Relaxed structures from a DFT study of Mg on Au's site at the 1/2⟨110⟩ 60° dislocation in Au (Fm-3m)

They can include metastable forms and reference structures, such as a clean host or a free molecule. Learned potentials proposed many of the starting structures, and made any amorphous part.

The defect in the dipole's cell (Au629Mg), relaxed in PBEsol with the first 420 atoms held:
630
Lattice="43.9403 0 -0.7218 1.2405 28.2963 0.7132 0 0 8.6613" pbc="T T T"
Au 25.762 1.048 -0.359
Au 20.598 1.246 -0.286
Au 27.482 3.318 -0.309
Au 22.343 3.484 -0.265
Au 42.462 10.467 -0.264
Au 29.203 5.614 -0.243
Au 34.266 5.583 -0.192
Au 24.117 5.735 -0.234
Au 30.933 7.942 -0.177
Au 25.957 8.037 -0.189
Au 40.888 8.031 -0.162
Au 37.557 10.347 -0.157
Au 39.33 5.637 -0.109
Au 35.922 7.942 -0.146
Au 32.637 10.303 -0.128
Au 27.719 10.375 -0.126
Au 29.42 12.727 -0.066
Au 24.541 12.894 -0.036
Au 26.217 15.231 0.034
Au 21.354 15.452 0.074
Au 23.052 17.79 0.144
Au 24.841 20.127 0.2
Au 19.93 20.302 0.224
Au 3.418 10.666 0.269
Au 21.758 22.606 0.272
Au 23.527 24.86 0.304
Au 25.272 27.098 0.326
Au 1.867 8.208 0.388
Au 20.11 27.293 0.397
Au 0.494 5.775 0.713
Au 2.457 1.239 0.805
Au 4.097 3.591 0.917
Au 23.183 1.144 1.118
Au 7.662 1.351 1.085
Au 18.012 1.334 1.193
Au 12.848 1.4 1.218
Au 24.919 3.391 1.15
Au 19.751 3.582 1.217
Au 31.735 5.588 1.218
Au 26.666 5.664 1.198
Au 21.545 5.822 1.233
Au 5.761 5.899 1.224
Au 43.357 8.107 1.224
Au 40.011 10.398 1.245
Au 9.334 3.659 1.262
Au 14.542 3.7 1.284
Au 36.798 5.597 1.295
Au 16.305 5.97 1.303
Au 33.429 7.931 1.283
Au 28.44 7.978 1.257
Au 38.409 7.977 1.301
Au 23.492 8.119 1.263
Au 18.646 8.322 1.307
Au 30.175 10.324 1.317
Au 35.1 10.313 1.308
Au 25.274 10.454 1.323
Au 41.872 5.698 1.374
Au 11.007 5.981 1.366
Au 9.122 8.33 1.445
Au 13.89 8.419 1.369
Au 20.42 10.669 1.357
Au 15.572 10.831 1.417
Au 26.977 12.796 1.392
Au 22.11 13.006 1.426
Au 10.721 10.801 1.496
Au 12.356 13.234 1.533
Au 17.24 13.196 1.471
Au 23.786 15.341 1.499
Au 18.917 15.545 1.533
Au 5.866 10.718 1.619
Au 7.485 13.149 1.627
Au 9.132 15.587 1.625
Au 14.023 15.634 1.564
Au 25.477 17.678 1.568
Au 20.619 17.889 1.6
Au 10.79 18.008 1.618
Au 15.715 18.008 1.606
Au 7.477 20.34 1.625
Au 12.456 20.394 1.639
Au 9.081 22.722 1.625
Au 5.604 24.982 1.56
Au 7.237 27.334 1.633
Au 4.296 8.295 1.67
Au 4.246 15.476 1.737
Au 5.88 17.917 1.686
Au 22.399 20.224 1.661
Au 17.445 20.357 1.665
Au 24.326 22.521 1.693
Au 14.144 22.739 1.703
Au 19.211 22.674 1.725
Au 26.117 24.762 1.71
Au 10.732 25.063 1.705
Au 0.971 10.565 1.813
Au 2.598 13.026 1.765
Au 20.953 24.951 1.775
Au 15.841 25.058 1.786
Au 22.688 27.201 1.808
Au 12.407 27.382 1.825
Au 17.54 27.356 1.858
Au 1.488 3.501 2.22
Au 3.093 5.848 2.314
Au 5.052 1.319 2.366
Au 25.762 1.048 2.528
Au 20.598 1.246 2.601
Au 10.262 1.38 2.627
Au 27.482 3.318 2.578
Au 22.343 3.484 2.622
Au 6.723 3.623 2.591
Au 29.203 5.614 2.644
Au 42.462 10.467 2.623
Au 15.429 1.388 2.66
Au 11.938 3.695 2.737
Au 17.148 3.66 2.698
Au 34.266 5.583 2.695
Au 24.117 5.735 2.653
Au 18.942 5.908 2.709
Au 30.933 7.942 2.711
Au 35.922 7.942 2.741
Au 25.957 8.037 2.698
Au 40.888 8.031 2.725
Au 21.054 8.219 2.725
Au 37.557 10.347 2.73
Au 39.33 5.637 2.779
Au 8.383 5.939 2.796
Au 13.651 5.997 2.784
Au 11.514 8.386 2.846
Au 16.263 8.397 2.781
Au 32.637 10.303 2.759
Au 27.719 10.375 2.761
Au 22.843 10.556 2.78
Au 17.998 10.77 2.828
Au 29.42 12.727 2.821
Au 13.146 10.839 2.897
Au 24.541 12.894 2.851
Au 19.678 13.114 2.891
Au 14.798 13.238 2.943
Au 26.217 15.231 2.922
Au 6.713 8.3 2.967
Au 8.297 10.752 2.992
Au 9.92 13.196 3.019
Au 21.354 15.452 2.961
Au 11.576 15.624 3.033
Au 16.472 15.608 2.99
Au 23.052 17.79 3.031
Au 18.173 17.963 3.049
Au 6.548 22.679 3.028
Au 4.653 27.264 2.984
Au 5.044 13.1 3.134
Au 6.69 15.538 3.118
Au 8.333 17.971 3.086
Au 13.252 18.023 3.052
Au 24.841 20.127 3.087
Au 4.998 20.283 3.091
Au 19.93 20.302 3.111
Au 9.963 20.378 3.069
Au 14.952 20.387 3.098
Au 11.613 22.74 3.112
Au 8.168 25.039 3.072
Au 3.418 10.666 3.156
Au 21.758 22.606 3.159
Au 16.676 22.719 3.165
Au 23.527 24.86 3.191
Au 18.393 25.019 3.232
Au 13.289 25.069 3.204
Au 25.272 27.098 3.213
Au 9.827 27.364 3.191
Au 1.867 8.208 3.275
Au 20.11 27.293 3.284
Au 14.975 27.384 3.3
Au 0.494 5.775 3.6
Au 2.457 1.239 3.692
Au 4.097 3.591 3.804
Au 23.183 1.144 4.005
Au 7.662 1.351 3.972
Au 24.919 3.391 4.037
Au 18.012 1.334 4.08
Au 12.848 1.4 4.105
Au 19.751 3.582 4.104
Au 9.334 3.659 4.149
Au 31.735 5.588 4.105
Au 26.666 5.664 4.085
Au 21.545 5.822 4.12
Au 5.761 5.899 4.111
Au 28.44 7.978 4.144
Au 43.357 8.107 4.111
Au 40.011 10.398 4.132
Au 14.542 3.7 4.171
Au 36.798 5.597 4.182
Au 16.305 5.97 4.191
Au 33.429 7.931 4.17
Au 38.409 7.977 4.188
Au 23.492 8.119 4.15
Au 18.646 8.322 4.194
Au 30.175 10.324 4.204
Au 35.1 10.313 4.195
Au 25.274 10.454 4.21
Au 20.42 10.669 4.245
Au 41.872 5.698 4.261
Au 11.007 5.981 4.253
Au 9.122 8.33 4.332
Au 13.89 8.419 4.257
Au 15.572 10.831 4.304
Au 26.977 12.796 4.279
Au 22.11 13.006 4.313
Au 10.721 10.801 4.383
Au 12.356 13.234 4.42
Au 17.24 13.196 4.358
Au 23.786 15.341 4.386
Au 18.917 15.545 4.42
Au 5.604 24.982 4.447
Au 5.866 10.718 4.506
Au 7.485 13.149 4.514
Au 9.132 15.587 4.512
Au 14.023 15.634 4.451
Au 25.477 17.678 4.455
Au 20.619 17.889 4.487
Au 10.79 18.008 4.505
Au 15.715 18.008 4.493
Au 22.399 20.224 4.548
Au 7.477 20.34 4.512
Au 12.456 20.394 4.526
Au 9.081 22.722 4.512
Au 7.237 27.334 4.52
Au 4.296 8.295 4.557
Au 4.246 15.476 4.624
Au 5.88 17.917 4.573
Au 17.445 20.357 4.552
Au 24.326 22.521 4.58
Au 14.144 22.739 4.59
Au 19.211 22.674 4.612
Au 26.117 24.762 4.597
Au 10.732 25.063 4.592
Au 0.971 10.565 4.7
Au 2.598 13.026 4.652
Au 20.953 24.951 4.662
Au 15.841 25.058 4.673
Au 22.688 27.201 4.695
Au 12.407 27.382 4.712
Au 17.54 27.356 4.746
Au 1.488 3.501 5.107
Au 3.093 5.848 5.201
Au 5.052 1.319 5.253
Au 25.762 1.048 5.415
Au 20.598 1.246 5.488
Au 10.262 1.38 5.514
Au 15.429 1.388 5.547
Au 27.482 3.318 5.465
Au 22.343 3.484 5.51
Au 6.723 3.623 5.478
Au 29.203 5.614 5.531
Au 24.117 5.735 5.54
Au 42.462 10.467 5.51
Au 11.938 3.695 5.624
Au 17.148 3.66 5.586
Au 34.266 5.583 5.582
Au 18.942 5.908 5.596
Au 30.933 7.942 5.598
Au 35.922 7.942 5.628
Au 25.957 8.037 5.586
Au 40.888 8.031 5.612
Au 21.054 8.219 5.612
Au 32.637 10.303 5.647
Au 37.557 10.347 5.617
Au 27.719 10.375 5.648
Au 39.33 5.637 5.666
Au 8.383 5.94 5.683
Au 13.651 5.997 5.671
Au 11.514 8.386 5.733
Au 16.263 8.397 5.668
Au 22.843 10.556 5.667
Au 17.998 10.77 5.715
Au 29.42 12.727 5.709
Au 24.541 12.894 5.738
Au 13.145 10.839 5.784
Au 19.678 13.114 5.778
Au 14.798 13.238 5.83
Au 26.217 15.231 5.809
Au 21.354 15.452 5.848
Au 6.713 8.3 5.855
Au 8.297 10.752 5.879
Au 9.92 13.196 5.906
Au 11.576 15.624 5.92
Au 16.472 15.608 5.877
Au 23.052 17.79 5.918
Au 13.252 18.023 5.939
Au 18.173 17.963 5.936
Au 6.548 22.679 5.916
Au 4.653 27.264 5.871
Au 3.418 10.666 6.043
Au 5.044 13.1 6.021
Au 6.69 15.538 6.005
Au 8.333 17.971 5.973
Au 24.841 20.127 5.974
Au 4.998 20.283 5.978
Au 19.93 20.302 5.998
Au 9.963 20.378 5.956
Au 14.952 20.387 5.985
Au 21.758 22.606 6.046
Au 11.613 22.74 5.999
Au 8.168 25.039 5.959
Au 16.676 22.719 6.052
Au 23.527 24.86 6.078
Au 18.393 25.019 6.119
Au 13.289 25.069 6.091
Au 25.272 27.098 6.1
Au 9.827 27.364 6.078
Au 1.867 8.208 6.162
Au 20.11 27.293 6.171
Au 14.975 27.384 6.187
Au 0.494 5.775 6.487
Au 2.457 1.239 6.579
Au 4.097 3.591 6.692
Au 23.183 1.144 6.893
Au 7.662 1.351 6.859
Au 24.919 3.391 6.925
Au 18.012 1.334 6.968
Au 12.848 1.4 6.992
Au 19.751 3.582 6.991
Au 9.334 3.659 7.037
Au 31.735 5.588 6.992
Au 26.666 5.664 6.973
Au 21.545 5.822 7.007
Au 5.761 5.899 6.998
Au 28.44 7.978 7.031
Au 23.492 8.119 7.038
Au 43.357 8.107 6.999
Au 40.011 10.398 7.019
Au 14.542 3.7 7.058
Au 36.798 5.597 7.069
Au 41.872 5.698 7.149
Au 11.007 5.981 7.14
Au 16.305 5.97 7.078
Au 33.429 7.931 7.057
Au 38.409 7.977 7.075
Au 18.646 8.322 7.081
Au 13.89 8.419 7.144
Au 30.175 10.324 7.091
Au 35.1 10.313 7.083
Au 25.274 10.454 7.098
Au 20.42 10.669 7.131
Au 9.122 8.33 7.219
Au 15.572 10.831 7.191
Au 26.977 12.796 7.167
Au 22.11 13.006 7.2
Au 17.24 13.196 7.245
Au 10.721 10.801 7.27
Au 12.356 13.234 7.307
Au 23.786 15.341 7.274
Au 18.917 15.545 7.307
Au 14.023 15.634 7.338
Au 25.477 17.678 7.343
Au 5.604 24.982 7.334
Au 4.296 8.295 7.444
Au 5.866 10.718 7.393
Au 7.485 13.149 7.402
Au 9.132 15.587 7.399
Au 20.619 17.889 7.374
Au 10.79 18.008 7.392
Au 15.715 18.008 7.38
Au 22.399 20.224 7.435
Au 7.477 20.34 7.399
Au 12.456 20.394 7.413
Au 17.445 20.357 7.439
Au 9.081 22.722 7.399
Au 7.237 27.334 7.407
Au 2.598 13.026 7.539
Au 4.246 15.476 7.511
Au 5.88 17.917 7.461
Au 24.326 22.521 7.468
Au 14.144 22.739 7.477
Au 19.211 22.674 7.499
Au 26.117 24.762 7.485
Au 20.953 24.951 7.549
Au 10.732 25.063 7.479
Au 0.971 10.565 7.586
Au 15.841 25.058 7.56
Au 22.688 27.201 7.582
Au 12.407 27.382 7.599
Au 17.54 27.356 7.633
Au 1.488 3.502 7.994
Au 5.052 1.319 8.14
Au 3.093 5.848 8.088
Au 10.262 1.38 8.401
Au 15.429 1.388 8.434
Au 6.723 3.623 8.365
Au 11.938 3.695 8.511
Au 17.148 3.66 8.472
Au 18.942 5.908 8.483
Au 21.054 8.219 8.499
Au 8.383 5.939 8.569
Au 13.651 5.997 8.558
Au 11.514 8.386 8.62
Au 16.263 8.397 8.555
Au 22.843 10.556 8.554
Au 17.998 10.77 8.602
Au 6.713 8.3 8.741
Au 13.146 10.839 8.671
Au 19.678 13.114 8.665
Au 14.798 13.238 8.717
Au 8.297 10.752 8.766
Au 9.92 13.196 8.793
Au 11.576 15.624 8.807
Au 16.472 15.608 8.764
Au 13.252 18.023 8.826
Au 18.173 17.963 8.823
Au 9.963 20.378 8.843
Au 6.548 22.679 8.802
Au 8.168 25.039 8.846
Au 4.653 27.264 8.757
Au 5.044 13.1 8.908
Au 6.69 15.538 8.892
Au 8.333 17.971 8.86
Au 4.998 20.283 8.865
Au 14.952 20.387 8.872
Au 11.613 22.74 8.886
Au 16.676 22.719 8.939
Au 18.393 25.019 9.006
Au 13.289 25.069 8.977
Au 9.827 27.364 8.965
Au 14.975 27.384 9.074
Au 30.899 0.942 -0.375
Au 36.043 0.957 -0.285
Au 32.587 3.255 -0.284
Au 44.093 12.923 -0.321
Au 37.706 3.28 -0.163
Au 39.204 12.78 -0.185
Au 40.849 15.218 -0.198
Au 42.471 17.652 -0.216
Au 41.222 1.055 -0.079
Au 34.318 12.697 -0.104
Au 35.976 15.122 -0.087
Au 37.6 17.576 -0.057
Au 42.844 3.413 -0.027
Au 31.095 15.093 -0.014
Au 32.752 17.485 0.035
Au 39.18 20.043 -0.022
Au 27.899 17.572 0.1
Au 34.389 19.931 0.09
Mg 37.489 22.357 0.144
Au 29.64 19.939 0.151
Au 32.209 22.33 0.152
Au 26.924 22.433 0.219
Au 33.934 24.62 0.193
Au 28.719 24.68 0.232
Au 39.123 24.679 0.296
Au 30.444 26.945 0.269
Au 35.613 26.934 0.291
Au 1.799 15.387 0.37
Au 42.756 22.472 0.54
Au 40.818 27.007 0.521
Au 44.377 24.811 0.674
Au 33.466 0.94 1.092
Au 28.333 0.979 1.067
Au 30.035 3.272 1.137
Au 35.142 3.26 1.208
Au 41.647 12.839 1.197
Au 43.294 15.287 1.172
Au 38.632 0.984 1.265
Au 36.762 12.732 1.305
Au 38.41 15.171 1.306
Au 40.027 17.603 1.319
Au 41.601 20.027 1.28
Au 43.804 1.14 1.444
Au 40.269 3.333 1.351
Au 31.868 12.692 1.363
Au 33.537 15.086 1.397
Au 35.177 17.514 1.437
Au 28.653 15.142 1.456
Au 30.324 17.502 1.514
Au 36.774 20.014 1.494
Au 4.001 22.617 1.538
Au 2.064 27.171 1.462
Au 32.013 19.906 1.565
Au 27.253 20.021 1.621
Au 34.866 22.335 1.568
Au 29.55 22.365 1.628
Au 31.325 24.629 1.648
Au 36.541 24.642 1.647
Au 2.533 20.204 1.711
Au 40.085 22.416 1.662
Au 33.027 26.922 1.709
Au 27.858 27.007 1.735
Au 0.98 17.744 1.848
Au 38.203 26.967 1.812
Au 41.76 24.73 1.954
Au 43.409 27.074 2.093
Au 30.899 0.943 2.511
Au 36.042 0.956 2.601
Au 32.585 3.258 2.601
Au 44.093 12.924 2.567
Au 44.028 20.1 2.557
Au 37.705 3.28 2.724
Au 39.204 12.778 2.7
Au 40.849 15.216 2.69
Au 42.472 17.65 2.672
Au 41.214 1.048 2.807
Au 34.317 12.697 2.783
Au 35.976 15.121 2.8
Au 37.6 17.565 2.83
Au 42.841 3.41 2.86
Au 31.096 15.092 2.873
Au 32.752 17.482 2.922
Au 39.179 20.023 2.864
Au 1.431 22.54 2.901
Au 3.028 24.902 2.933
Au 27.899 17.572 2.987
Au 29.64 19.939 3.038
Au 34.385 19.925 2.98
Au 32.189 22.33 3.042
Au 37.473 22.377 3.004
Au 26.918 22.433 3.105
Au 33.928 24.624 3.081
Au 28.717 24.68 3.119
Au 3.428 17.844 3.199
Au 39.135 24.691 3.189
Au 30.442 26.945 3.156
Au 35.603 26.943 3.182
Au 1.799 15.387 3.257
Au 42.765 22.472 3.428
Au 40.807 26.997 3.408
Au 44.379 24.812 3.56
Au 33.461 0.948 3.981
Au 28.333 0.979 3.955
Au 30.036 3.273 4.025
Au 35.143 3.259 4.095
Au 41.648 12.836 4.084
Au 43.294 15.288 4.059
Au 38.63 0.983 4.152
Au 40.269 3.332 4.238
Au 31.869 12.692 4.25
Au 36.762 12.732 4.192
Au 38.412 15.164 4.193
Au 40.027 17.605 4.207
Au 41.599 20.029 4.167
Au 43.804 1.14 4.33
Au 28.654 15.142 4.343
Au 33.538 15.086 4.285
Au 35.179 17.513 4.324
Au 2.064 27.171 4.348
Au 30.324 17.502 4.401
Au 36.774 19.988 4.387
Au 4.005 22.617 4.424
Au 32.013 19.905 4.453
Au 27.253 20.022 4.508
Au 34.844 22.335 4.457
Au 29.536 22.364 4.517
Au 31.32 24.63 4.536
Au 36.522 24.657 4.546
Au 2.533 20.204 4.598
Au 40.107 22.419 4.553
Au 33.022 26.924 4.597
Au 27.858 27.007 4.622
Au 0.981 17.744 4.736
Au 38.198 26.965 4.7
Au 41.766 24.729 4.843
Au 43.41 27.075 4.98
Au 30.898 0.942 5.4
Au 44.03 20.102 5.444
Au 36.042 0.956 5.488
Au 32.586 3.257 5.492
Au 44.093 12.924 5.453
Au 37.705 3.28 5.611
Au 39.204 12.777 5.59
Au 40.85 15.216 5.574
Au 42.472 17.652 5.559
Au 41.216 1.049 5.694
Au 42.841 3.41 5.747
Au 34.317 12.696 5.671
Au 35.976 15.12 5.688
Au 37.601 17.564 5.717
Au 31.096 15.092 5.761
Au 32.752 17.482 5.81
Au 39.182 20.028 5.753
Au 1.442 22.541 5.787
Au 3.03 24.904 5.82
Au 27.899 17.572 5.874
Au 29.64 19.94 5.925
Au 34.387 19.927 5.866
Au 32.194 22.331 5.924
Au 37.486 22.383 5.929
Au 26.919 22.433 5.995
Au 33.929 24.625 5.968
Au 28.717 24.68 6.007
Au 30.442 26.945 6.044
Au 1.799 15.387 6.144
Au 3.429 17.844 6.087
Au 39.142 24.697 6.074
Au 35.605 26.941 6.065
Au 42.776 22.475 6.314
Au 40.811 27 6.296
Au 44.382 24.814 6.447
Au 28.333 0.979 6.842
Au 33.467 0.938 6.868
Au 30.036 3.272 6.912
Au 43.294 15.288 6.946
Au 38.631 0.985 7.039
Au 35.142 3.26 6.982
Au 41.648 12.839 6.971
Au 40.269 3.332 7.124
Au 31.869 12.692 7.137
Au 36.762 12.731 7.08
Au 38.41 15.17 7.081
Au 40.029 17.603 7.092
Au 41.602 20.035 7.054
Au 43.806 1.141 7.218
Au 28.654 15.142 7.23
Au 33.537 15.086 7.172
Au 35.178 17.513 7.212
Au 2.066 27.172 7.236
Au 30.324 17.503 7.288
Au 32.013 19.907 7.34
Au 36.778 20.008 7.276
Au 34.875 22.339 7.344
Au 4.003 22.618 7.314
Au 27.253 20.021 7.395
Au 29.552 22.365 7.404
Au 40.093 22.425 7.442
Au 31.326 24.629 7.423
Au 36.55 24.632 7.447
Au 2.533 20.205 7.486
Au 33.026 26.921 7.485
Au 27.858 27.007 7.509
Au 0.98 17.744 7.623
Au 38.203 26.968 7.59
Au 41.766 24.733 7.732
Au 43.413 27.076 7.867
Au 44.029 20.102 8.332
Au 1.432 22.541 8.676
Au 3.028 24.903 8.708
Au 3.428 17.844 8.974
